Calculations on GeSn (P6_3mc) with PBE (remark: doubtful) yield a mean density of states in a window of roughly ±0.2 eV centred on EF of 0.033 states/eV per atom.

Calculations on SiTa (I-4m2) with SCAN yield a mean density of states in a window of roughly ±0.2 eV centred on EF of 0.471 states/eV per atom.

Calculations on CoNiSi4 (R-3m) ((0001) in-plane biaxial strain of -1%) with LDA (VWN) yield a mean density of states in a window of roughly ±0.2 eV centred on EF of 0.177 states/eV per atom.

With PBE, we obtain for B2 AuMg (Pm-3m) ((111) in-plane biaxial strain of -1.5%) a mean density of states in a window of roughly ±0.2 eV centred on EF of 0.287 states/eV per atom, a mean Fermi velocity ⟨vF⟩ of 13.37 10⁵ m/s, an E_strained − E_unstrained of 4.303 meV per atom and a half-trace of the in-plane stress tensor (compression negative) of -2.634 GPa.

Calculations on N4TiV2Zr (P2/m) ((001) plane strained biaxially by +2.4%, remaining dimensions unchanged) with PBE (remark: doubtful) yield a mean density of states in a window of roughly ±0.2 eV centred on EF of 0.601 states/eV per atom, an E_strained − E_unstrained of 21.08 meV per atom and a half-trace of the in-plane stress tensor (compression negative) of 13.91 GPa.

With optB88-vdW, we obtain for NbSi2Ta (R-3m) a mean density of states in a window of roughly ±0.2 eV centred on EF of 0.648 states/eV per atom and a mean Fermi velocity ⟨vF⟩ of 4.891 10⁵ m/s.

With PBEsol, we obtain for SiTi (Cmmm) (-3.6% strain along [001], no Poisson relaxation) a mean density of states in a window of roughly ±0.2 eV centred on EF of 0.566 states/eV per atom, a mean Fermi velocity ⟨vF⟩ of 4.625 10⁵ m/s, an E_strained − E_unstrained of 16.71 meV per atom and a uniaxial stress (+ tensile, − compressive) of -10.41 GPa.

Calculations on TaPtSe4 (P2/m) with PBEsol yield a mean density of states in a window of roughly ±0.2 eV centred on EF of 0.539 states/eV per atom.

Calculations on Ba2O6RuTa (P4/mmm) with AM05 yield a mean density of states in a window of roughly ±0.2 eV centred on EF of 0.327 states/eV per atom, a spin polarisation in the vicinity of the Fermi level of -21.04 % and a largest local magnetic moment (spin contribution) of 0.676 Bohr magnetons.

With LDA, we obtain for TiMo4 (Fmmm) a mean density of states in a window of roughly ±0.2 eV centred on EF of 0.824 states/eV per atom.

With r2SCAN+SOC, we obtain for PtPdSi (P-62m) (-1.5% biaxial strain in the (0001) plane) a mean density of states in a window of roughly ±0.2 eV centred on EF of 0.180 states/eV per atom, an E_strained − E_unstrained of 5.337 meV per atom and a half-trace of the in-plane stress tensor (compression negative) of -4.002 GPa.

Calculations on MoS2Se2Ta (P3m1) (at p = 3 GPa) with PBE+D3(BJ) yield a mean density of states in a window of roughly ±0.2 eV centred on EF of 0.444 states/eV per atom.